Computed values

According to GGA-PBE, a neutral vacancy on the lithium sublattice (site 1 of 6) in Li7Sn2 (Cmmm) (tin-rich, 36 atoms/cell) has a defect formation energy of 0.30 eV.

At the GGA-PBE level, a neutral S-on-Se antisite (site 2 of 7) in WMo3SSe7 (P3m1) (36-atom cell, from the pure elements) (remark: doubtful: it includes the strain energy of another functional's geometry) shows a defect formation energy of -0.45 eV.

According to r²SCAN+D3(BJ), neutral antisite silver on the sulfur sublattice (next to 1 Ag and 3 Al) in AgAl5S8 (F-43m) (28-atom simulation cell, with respect to the elemental phases) (remark: doubtful: it includes the strain energy of another functional's geometry) has a defect formation energy of 4.78 eV.

At the GGA-PBEsol level, a neutral vacancy on the nickel sublattice in NiCo2S4 (nickel cobalt sulphide) (I41/amd) (28-atom simulation cell, with respect to the elemental phases) shows a defect formation energy of 1.81 eV.

According to GGA-PBEsol, a neutral hydrogen interstitial in face-centered cubic gold (27-atom simulation cell, with respect to the elemental phases) (remark: doubtful) has a defect formation energy of 0.63 eV.

At the DFT-LDA level, a neutral arsenic self-interstitial in Al4P3As (R3m) (48-atom simulation cell, with respect to the elemental phases) (remark: doubtful: it includes the strain energy of another functional's geometry) shows a defect formation energy of 3.21 eV.

At the r²SCAN level, neutral antisite selenium on the nickel sublattice in NiSbSe (P213) (24-atom simulation cell, with respect to the elemental phases) shows a defect formation energy of 1.80 eV.

According to PBEsol+D3, a neutral vacancy on the zinc sublattice in ZnS (zinc monosulfide) (I-4m2) (in-plane strain: -1.2% biaxial, plane: (001), cell size: 32 atoms, μ_S at the S-rich limit) (remark: doubtful: it includes the strain energy of another functional's geometry) has a defect formation energy of 2.69 eV.

According to GGA-PBE, a neutral aluminum self-interstitial in Ti2AlN MAX phase (32-atom simulation cell, with respect to the elemental phases) (remark: doubtful: it includes the strain energy of another functional's geometry) has a defect formation energy of 3.58 eV.

According to r²SCAN, neutral antisite tin on the carbon sublattice (site 1 of 3) in SnC (tin monocarbide) (P63mc) (tin-rich, 48 atoms/cell) has a defect formation energy of 4.98 eV.

At the GGA-PBEsol level, a neutral In interstitial in AgInS2 (Fdd2) (under -1% of biaxial strain in the (110) plane, 32-atom cell, from the pure elements) shows a defect formation energy of 2.23 eV.

At the DFT-LDA level, a neutral O vacancy (site 2 of 3) in alpha-BiB3O6 (C2) (30-atom cell, from the pure elements) (remark: doubtful: it includes the strain energy of another functional's geometry) shows a defect formation energy of 4.94 eV.

According to rSCAN, a neutral vacancy on the nickel sublattice in RuNi2AgAl4 (R-3m) (32-atom simulation cell, with respect to the elemental phases) (remark: doubtful: it includes the strain energy of another functional's geometry) has a defect formation energy of 1.30 eV.

At the DFT-LDA level, a neutral vacancy on the indium sublattice in InAlB2P4 (R3m) (32-atom simulation cell, with respect to the elemental phases) (remark: doubtful: it includes the strain energy of another functional's geometry) shows a defect formation energy of 0.15 eV.

At the GGA-PBE level, a neutral lithium interstitial in HfZr3O8 (Amm2) (24-atom simulation cell, with respect to the elemental phases) (remark: doubtful: it includes the strain energy of another functional's geometry) shows a defect formation energy of 1.98 eV.

According to GGA-PBEsol, neutral antisite silicon on the carbon sublattice (4-fold site) in WSiC2 (P63mc) (32-atom simulation cell, with respect to the elemental phases) has a defect formation energy of 1.13 eV.

At the SevenNet-l3i5 (machine-learned potential) level, neutral antisite tungsten on the sulfur sublattice in a sheet of WS2 (tungsten(IV) sulfide) (tungsten-rich, 36 atoms/cell) shows a defect formation energy of 3.82 eV.

According to GGA-PBEsol, neutral antisite tungsten on the sulfur sublattice in a sheet of WSSe (36-atom simulation cell, with respect to the elemental phases) has a defect formation energy of 7.16 eV.

At the GGA-PBE level, a neutral B vacancy in zinc-blende BP (F-43m) (54-atom cell, B-rich) (remark: doubtful) shows a defect formation energy of 3.62 eV.

According to GGA-PBE, a neutral C-on-N antisite in TiHfCN (R3m) (28-atom cell, from the pure elements) has a defect formation energy of 1.65 eV.

According to GGA-PBE, a neutral vacancy on the iridium sublattice in WRuIr2O8 (Cmmm) (24-atom simulation cell, with respect to the elemental phases) has a defect formation energy of 0.53 eV.

According to GGA-PBE, a neutral Hf vacancy (site 3 of 3) in Hf3Ti2NbN6 (Pm) (24-atom cell, from the pure elements) has a defect formation energy of 3.35 eV.

According to AM05, a neutral carbon interstitial in Ru2CoNi3Al6 (Cmmm) (36-atom simulation cell, with respect to the elemental phases) (remark: doubtful: it includes the strain energy of another functional's geometry) has a defect formation energy of 2.40 eV.

According to RPBE, a neutral vacancy on the magnesium sublattice in MgH2MoO5 (P-1) (36-atom simulation cell, with respect to the elemental phases) (remark: doubtful: it includes the strain energy of another functional's geometry) has a defect formation energy of 8.55 eV.